V_O–2F complex near the Al2O3/Ga-terminated GaAs(001) interface, 0.1 Å into the amorphous Al2O3 from interface 1, the upper cation-terminated (001) face of GaAs against Al2O3 | HISS (remark: one site in one model; shallow levels aren't counted) | charge state stable throughout the band gap of GaAs 0.00 e
cubic Y2O3 (#206), Hf(Y), charge -1, on the Y site with 6 O at 2.25 to 2.33 Å, atom: Hf with 6 O at 2.08 to 2.76 Å, part of the defect | r2SCAN ΔSCF (remark: such values missed their lab check, which had only other elements; the frozen core may make Hf's shifts 10 to 20% too large) | Hf 4f XPS chemical shift vs. Hf on the Y site (q = +1) -1.65 eV | initial-state contribution to the Hf 4f core-level shift relative to substitutional Hf on the Y site in charge state +1 -1.04 eV | final-state component of the Hf 4f CLS (vs. Hf_Y with q = +1) -0.61 eV
β-Si3N4(0001) with 6.0 NH2 and 6.0 NH per nm², band of the antisymmetric Si-N stretch of NH2 bonded to two Si (one mode per cell) at the reacting site after the step N-H* + MoCl5 → N-MoCl4* + HCl, 1.5 nm² cell | r2SCAN+rVV10 (remark: such values missed their lab check in r2SCAN+rVV10; other bonds also changed, which the equation doesn't show; the product may have lower forms; less sure, as it couples to atoms that were held) | vibrational frequency in the harmonic approximation 713 cm^-1 | harmonic wavenumber ν̃ of the deuterated analogue (D instead of H) 664 cm^-1
alpha-Al2O3 (R-3c), Ca on Al's site next to Zr on Al's site, charge +2, spin 1, about C1 symmetry, nucleus: Zr with 6 O at 2.00 to 2.10 Å, part of the defect, 5.35 Å from the atom with the most spin | HSE (remark: the isotropic part is numerically unsure by about 3 MHz; the isotropic part lacks core polarization) | ⁹¹Zr principal hyperfine coupling constant of smallest magnitude 0.07 MHz | ⁹¹Zr principal hyperfine coupling constant of intermediate magnitude 0.19 MHz | zirconium-91 principal hyperfine coupling (largest in magnitude) 0.23 MHz
Ge(100) 2×1 with each dimer SH-capped on one atom and H-capped on the other, the SH-capped atoms all on the same side of the row, etch step (*Ge)2(*GeH)Ge(SH) + H2O(g) + H2O(g) → (*Ge)2Ge(OH)(SH) + *GeH2 + H2O(g) (H2O breaking the Ge-Ge dimer bond, with a second H2O as the proton's relay), at a site where one Ge atom starts bonded to S at 2.26, Ge at 2.45, Ge at 2.46, Ge at 2.50 Å, 1.28 nm² cell | RPBE//r2SCAN+rVV10 (remark: not checked against measurements) | joint adsorption energy of both molecules prior to reaction, with negative values for bound states -0.18 eV | ΔE (separated reactants → separated products) 0.67 eV | ΔE from separated reactants to adsorbed products, prior to desorption 0.74 eV | reaction energy of the product desorption step -0.07 eV
the gas-phase protolysis MoBr4 + N2H4 → Mo(NH2NH)Br3 + HBr | transition-state theory with Eckart tunneling on ωB97M-V//ωB97X-D3(BJ) (remark: this method missed its lab check on rates; overstated, as the saddle lies below the reactants) | log10 of the high-pressure-limit rate constant (cm³ molecule⁻¹ s⁻¹) at 100 °C -11.8 | log10 of the high-pressure-limit rate constant (cm³ molecule⁻¹ s⁻¹) at 200 °C -12.2 | log10 of the high-pressure-limit rate constant (cm³ molecule⁻¹ s⁻¹) at 300 °C -12.5 | log10 of the high-pressure-limit rate constant (cm³ molecule⁻¹ s⁻¹) at 400 °C -12.6
Re diffusion along the Σ7 (21-30)[0001] symmetric tilt grain boundary in hcp Ru | GGA-PBEsol (remark: the same calculation in r2SCAN missed its lab check) | diffusion activation energy along [0001], including any defect formation 2.64 eV | diffusion activation energy along [4-510], including any defect formation 3.81 eV
Sn-substituted perovskite BaZrO3 (6 Sn on Zr sites per 8 formula units), one quasi-random cell, stress-free, space group P4/mmm, pseudocubic axes a ≤ b ≤ c, single domain at 0 K and fixed strain | r2SCAN+rVV10 with PBEsol's Born charges and ε∞ (remark: this method missed its lab check) | ⟨ε_s⟩ 21.4 | static dielectric constant along a 21.0 | b-axis static dielectric constant 21.0 | static permittivity parallel to the c axis 22.3
amorphous 3:1:1 indium-gallium-zinc oxide, O atom (bonded to 2 In and 2 Ga; 3.02 Å from the defect) at an O vacancy (charge 0; the missing O was bonded to 1 In and 2 Ga; nearest metals In at 1.5 Å, Ga at 1.6 Å, Ga at 2.4 Å, Zn at 2.7 Å and In at 3.4 Å) | r²SCAN (remark: such values missed their lab check; a learned potential made the glass) | ¹⁷O quadrupole coupling constant (C_Q) 3.16 MHz | electric-field-gradient (EFG) asymmetry η 0.50
F-43m ZnTe host with bromine incorporated at 3.12% of the tellurium lattice positions (5.6×10²⁰ cm⁻³), periodic array of neutral dopants, at the undoped r2SCAN+rVV10 lattice, no spin-orbit coupling | LAK on r2SCAN geometries (remark: the same calculation in HSE06 missed its lab check) | calculated bandgap shift of the undoped host with the same number of added electrons and a uniform compensating background -0.006 eV
Na2Si2O5 in the amorphous state, reaction Na-O + H2 → Na-H + H-O of one molecule with one Na-O bond, at one 2.41 Å bond picked for a low transition state, with the attacked Na bonded to 4 O, and the leaving O to 1 Si and 4 Na at angles of 76°, 89°, 112° and 137° to the bond, before the molecule comes | r2SCAN+rVV10 (remark: a learned potential made the glass) | Bader charge on Na at the site of attack 0.88 e | Bader charge of the leaving oxygen -1.63 e
reaction AlH3(N(CH3)3)* → AlH3* + N(CH3)3* on Al-terminated Al3Ti(110) precovered with 17.1 Al per nm², 1.4 nm² cell | RPBE//rev-vdW-DF2 | intrinsic activation energy of the surface step, from the adsorbed reactant 0.75 eV | transition-state energy relative to the gas-phase reactant 0.59 eV | coverage-induced shift of the transition-state energy from its clean-surface value, both relative to the gas phase 0.76 eV
wurtzite AlN (P63mc), Zr on Al's site next to interstitial N, in its lowest form at each charge | HSE (remark: not checked against measurements) | ε(0/-2) − E_VBM at ΔV/V = -1.5% (hydrostatic) 4.362 eV | ε(0/-2) − E_VBM at ΔV/V = +1.5% (hydrostatic) 4.357 eV | Fermi level above E_V at which the stable charge state changes between 0 and -2, with -2% biaxial strain in the (001) plane 4.470 eV | Fermi level above E_V at which the stable charge state changes between 0 and -2, with +2% biaxial strain in the (001) plane 4.198 eV | Fermi level above E_V at which the stable charge state changes between 0 and -2, for the lowest-energy defect orientation at -1% strain under uniaxial stress along [100] 4.365 eV | Fermi level above E_V at which the stable charge state changes between 0 and -2, for the lowest-energy defect orientation at +1% strain under uniaxial stress along [100] 4.321 eV
the first intermediate in the aqueous oxidation of the Si-H bond of Si(CH3)3-H (a cluster model of hydrogen-rich SiC or SiCO) by HO2⁻, 3 further explicit waters, etchant at 1 mol/L, multistep oxidation; at this point: adduct | ωB97M-V/SMD//B3LYP-D4 | Si-H WBO (bond to leaving group) 0.59 | IAO net charge q(Si) of the central atom 1.30 e | IAO charge on the leaving H -0.38 e | Wiberg index of the Si–O bond just formed 0.41
the reaction Ru(Me-amd)* → Ru(CH3NC(CH3)NCH2)* + H* on Al/Ru-terminated RuAl(110), Me-amd: N,N'-dimethylacetamidinate | harmonic transition-state theory on RPBE//rev-vdW-DF2 | log10 k_f(200 °C) in s⁻¹ -2.2 | log10 k_f(300 °C) in s⁻¹ 0.0 | log10 k_f(400 °C) in s⁻¹ 1.5 | log10(k_rev/s⁻¹) at 300 °C, per site at unit coverages 2.0
bixbyite In2O3 (#206), C(O)–H(i), charge 0, spin 1/2, about C1 symmetry, nucleus: In with 5 O at 2.12 to 2.22 Å, 1 H at 2.21 Å and 1 C at 2.48 Å, 2.48 Å from the atom with the most spin | PBEsol on HSE06 geometries (remark: this charge is never the stable one; the isotropic part lacks core polarization) | indium-115 isotropic HFC constant 61.2 MHz | ¹¹⁵In dipolar hyperfine coupling T (A∥ = A_iso + 2T) 21.0 MHz
rutile TiO2 with 1 Bi_Ti and 1 H_i per 16-f.u. cell, lowest arrangement found, stress-free, space group P1, the ideal rutile cell's axes a ≤ b, single domain at 0 K and fixed strain | r2SCAN+rVV10 with PBEsol's Born charges and ε∞ (remark: this method missed its lab check; the rutile cell can't hold a distortion that may lower it; a very soft mode makes the permittivity uncertain along one axis; functionals disagree on how polar it is; the cell is polar, so this may be a frozen ferroelectric's response; undoped rutile TiO2 comes out much too soft) | ⟨ε_s⟩ 330 | static dielectric constant along a 247 | b-axis static dielectric constant 364 | static permittivity parallel to the c axis 378
monoclinic Ga2O3, F(O)–V(Ga), on the Ga site with 4 O neighbours at a mean 1.84 Å and the O site with 3 Ga neighbours at a mean 1.91 Å, net spin 3 μB at charge +1 and 2 μB at charge 0, in a metastable form at charge +1 | HISS (remark: the carrier changes its orbital on the way; such barriers missed their lab check, and real ones can be far lower) | Marcus barrier for electron capture in charge state +1 1.31 eV
ceria (CeO2) (#225), Ar(i), with the pure elements as reservoirs | HSE (remark: a lower state may be missing; not checked against measurements) | formation energy with the Fermi level at midgap 5.47 eV | equilibrium charge state for a mid-gap Fermi level 0.00 e | formation energy E_f of the defect with charge 0 for a Fermi level at the top of the valence band 5.47 eV
amorphous In-Ga-Zn oxide (In:Ga:Zn = 1:3:6), O atom (bonded to 2 In and 2 Zn; 2.52 Å from the defect) at an O vacancy holding two H (charge 0; as two H on metals; the missing O was bonded to 1 Ga and 3 Zn; nearest metals Ga at 1.6 Å, Zn at 2.1 Å, Zn at 2.2 Å, Zn at 2.7 Å and Zn at 3.4 Å) | LAK on r2SCAN geometries (remark: such values missed their lab check; a learned potential made the glass) | ¹⁷O quadrupole coupling constant (C_Q) -1.72 MHz
WO3 (#14), Ti(i) | HSE (remark: a lower state may be missing; a less sure level; less sure for a partly filled d or f shell; the host's gap is unsure; this method missed its lab check) | charge-state transition level (4+/3+) under the CBM 0.23 eV
amorphous 2:1:2 indium-gallium-zinc oxide, metal with a share of the trapped electrons at interstitial H (charge -1; with two electrons trapped on metals) | HSE06 on r2SCAN geometries (remark: such values missed their lab check; a learned potential made the glass; most sites may ionize in a larger cell; most sites include a lasting rearrangement of the glass; most sites are probably less stable than at charge +1) | mean absolute ⁶⁷Zn quadrupolar coupling constant C_Q over 13 sites where that atom is Zn 21.7 MHz | min abs(C_Q) of ⁶⁷Zn over 13 sites where the atom is Zn 12.2 MHz | greatest magnitude of C_Q = e²qQ/h for ⁶⁷Zn among 13 sites where the species is Zn 32.8 MHz | 1σ scatter of absolute ⁶⁷Zn C_Q values over 13 sites occupied by Zn 6.1 MHz
reaction Al(N(CH3)2)2(Me-amd)* → Al(N(CH3)2)2* + Me-amd* on Al-terminated Ni2Al3(10-11), Me-amd: N,N'-dimethylacetamidinate | rev-vdW-DF2 (remark: this method puts whole depositions too far uphill) | reaction energy at infinite separation of the adsorbed species -0.45 eV
Y substituting for Hf at the (011) twin boundary in monoclinic HfO2, substituting for Hf 3.0 Å from the boundary plane, charge -1, one solute atom per 1.13 nm² | r²SCAN (remark: not checked against measurements; no finite-size charge correction; the two grains differ in potential) | bulk-to-segregation-site energy difference for the solute, substitutional in bulk HfO2 as reference (negative = exothermic segregation) -0.54 eV
amorphous Al2O3 on amorphous InGaZnO4, added In atom (bonded to 5 O at 2.01 to 2.13 Å; 5.1 Å into the amorphous Al2O3 from the interface) at In on Al's site (charge 0; 5.1 Å into the amorphous Al2O3 from the interface) in a stack | HSE (remark: one small model of the interface) | ground-state intrinsic atomic orbital charge q_IAO of In 1.30 e
V_Si near the interface of coherently strained Si on Si0.75Ge0.25(001), 7.6 Å into the Si0.75Ge0.25 from interface 1, at a site bonded to 1 Ge + 3 Si | TASK (remark: one site in one model; shallow levels aren't counted; a broken-symmetry spin state) | stable charge state at the VBM of Si0.75Ge0.25 0.00 e | thermodynamically stable charge state at E_F = E_CBM in Si0.75Ge0.25 -2 e
amorphous In-Zn-O with In:Zn = 2:1, Zn atom (bonded to 4 O; 3.88 Å from the defect) at interstitial H (charge +1; as a hydroxyl; nearest metals In at 2.6 Å, In at 2.7 Å, In at 3.0 Å, In at 3.1 Å and In at 3.1 Å) | r²SCAN (remark: such values missed their lab check; a learned potential made the glass; includes a lasting rearrangement of the glass) | zinc-67 quadrupolar coupling C_Q -19.4 MHz | electric-field-gradient (EFG) asymmetry η 0.72
CuCl2 surface with (001) orientation, reaction Cu* + 2 Cl* + Hdmae(g) → Cu vacancy + CuCl(dmae)(g) + HCl(g) (dmae = 2-dimethylaminoethoxide) at a top Cu atom (originally bonded to 4 Cl), 1.67 nm² cell | r2SCAN+rVV10 (remark: this method missed its lab check on which materials etch; a lower magnetic state may exist) | overall energy of reaction per atom etched 3.23 eV
amorphous 2:3:1 indium-gallium-zinc oxide, In atom (bonded to 6 O; 3.62 Å from the defect) at interstitial H (charge -1; as a hydroxyl; nearest metals Zn at 2.4 Å, In at 2.5 Å, In at 2.5 Å, Ga at 2.7 Å and Ga at 2.7 Å) | r²SCAN (remark: such values missed their lab check, which had only other elements; a learned potential made the glass; metals trap two of the electrons, and in HSE06 such forms are almost never as stable as charge +1; the sign means little, as η is near 1) | ¹¹⁵In C_Q 103 MHz | electric-field-gradient (EFG) asymmetry η 0.97
ordered Ga0.75Al0.25P (#215), As(i), an ordered alloy | HSE (remark: a lower state may be missing; this method missed its lab check) | minimum stable charge q_min -1 e
monoclinic ZrO2 (P21/c), C on O's site next to Sr on Zr's site, charge -1, spin 1/2, on the O site with 3 Zr at a mean 2.09 Å, about C1 symmetry, nucleus: O with 3 Zr at 2.07 to 2.10 Å, 2.76 Å from the atom with the most spin | r2SCAN on HSE06 geometries (remark: the sign means little, as η is near 1) | ¹⁷O quadrupole coupling constant -0.76 MHz
interfacial S at coincident Ir(111)/w-AlN(000-1) (N-terminated), one solute atom per 0.77 nm², matched at 4:3 surface cells, rotated by 30°, AlN strained by 1% and 1% | GGA-PBEsol (remark: not checked against measurements; an idealized interface, with no sites tried inside the AlN) | segregation energy at the most stable site, relative to a substitutional site in bulk Ir (negative = favorable segregation) -2.48 eV